Calculated properties

## λ-Ta2O5 in Pbam
HSE06 results
net magnetic moment μ: 0.00 μB/atom

## FInSb2Sr2 in P42/mcm
r2SCAN+rVV10 results
crystal density: 5.17 g/cm³
decomposition energy (negative if stable): 120 meV/atom
cohesive energy of the solid: 3.79 eV/atom

## K2CuVSe4 in Fddd
the study of doping limits (r2SCAN+rVV10, against HSE06's band edges) results
p-type doping limit relative to the valence band maximum: -0.42 eV
n-type pinning energy below the CBM: -0.15 eV

## HfN3Ti2 in C2/c
r²SCAN results
E_f: -1.90 eV/atom

## YReB4 in Pbam, (211) surface
r²SCAN results
WF: 4.12 eV

## CsF3Tl in Fm-3m
r2SCAN+rVV10 results
calculated bandgap energy: 2.44 eV

## Fe4GeSi in P4/nmm
r²SCAN results
E_f: -0.01 eV/atom

## Cd2I12Zn5 in P21/m
r2SCAN+rVV10 results
net magnetic moment μ: 0.00 μB/atom